First-principles data

[LAK] SnZr2P (P6_3/mmc, no. 194): density of states within about 0.2 eV of the Fermi level = 0.657 states/eV per atom
[LDA] FeB-type zirconium monogermanide, at 8 GPa: density of states within about 0.2 eV of the Fermi level = 0.233 states/eV per atom
[r2SCAN] GeBi2Se2Te2 (R-3m, no. 166), at 4 GPa: density of states within about 0.2 eV of the Fermi level = 0.414 states/eV per atom
[HSE12] IrRu3 (Pm-3m): density of states within about 0.2 eV of the Fermi level = 0.548 states/eV per atom, mean Fermi velocity = 9.983 10⁵ m/s
[r2SCAN+SOC] Bi2AlSr (P4/mmm, no. 123): density of states within about 0.2 eV of the Fermi level = 0.408 states/eV per atom, mean Fermi velocity = 6.980 10⁵ m/s
[HSEsol] NbS (niobium monosulfide) (P-6m2, no. 187), -2% isotropic strain within the (10-10) plane: density of states within about 0.2 eV of the Fermi level = 0.464 states/eV per atom, mean Fermi velocity = 7.207 10⁵ m/s, energy relative to the unstrained cell = 15.53 meV/atom, mean in-plane stress, positive in tension = -8.710 GPa
[r2SCAN] InNiAuAg (P3m1, no. 156): density of states within about 0.2 eV of the Fermi level = 0.503 states/eV per atom, mean Fermi velocity = 5.878 10⁵ m/s
[TPSS] Fe3Ta2Hf (P4/mmm, no. 123), at the lattice parameters of NbTa2Fe3: density of states within about 0.2 eV of the Fermi level = 0.719 states/eV per atom, spin polarisation near the Fermi level = 68.15 %, largest spin moment on one atom = 1.057 μB